{"compound": "CH3C(C)C(CH)(CH3)O(ads) on Ru(0001)", "method": "rev-vdW-DF2", "adsorbate net charge from Bader charge analysis [e]": -1.29, "work-function difference between the surface with and without the adsorbate, one adsorbate per 1.02 nm² [eV]": -0.69, "top harmonic vibrational frequency of the adsorbed species [cm-1]": 3025}